Simulation summary

formula & space group & method & remark & E$_{mix}$ (ref. IrO$_{2}$ and WO$_{2}$, both P42/mnm) [meV per atom] \\
\hline
Ir$_{3}$O$_{8}$W & Immm & vdW-DF-C09 & doubtful: it includes the strain energy of another functional's geometry & -8.017 \\